When MgCuZn [Imma] is calculated with r2SCAN, the D(E) averaged from about 0.2 eV below to about 0.2 eV above E_F is 0.236 states/eV per atom, the direction-averaged ω_p is 6.518 eV and the bulk resistivity × MFP, directional mean is 12.28 10⁻¹⁶ Ω m².